Formula	Case	Method	Remark	¹⁷O quadrupole coupling C_Q (eQV_zz/h) [MHz]
InGaZnO4 in the amorphous state	O atom (bonded to 1 In, 1 Ga and 2 Zn; 2.80 Å from the defect) at an O vacancy holding two H (charge +2; as one H on metal and a hydroxyl; the missing O was bonded to 2 In, 1 Ga and 1 Zn; nearest metals In at 2.0 Å, Zn at 2.1 Å, Ga at 2.3 Å, In at 2.8 Å and Zn at 3.2 Å)	HSE06 on r²SCAN geometries	such values missed their lab check; a learned potential made the glass; the sign means little, as η is near 1	2.34
amorphous In-Ga-Zn oxide (In:Ga:Zn = 1:2:1)	O atom (bonded to 2 Ga and 1 Zn at 1.87 to 1.91 Å), defect-free, quenched sample 2	HSE06 on r²SCAN geometries	such values missed their lab check; a learned potential made the glass	5.51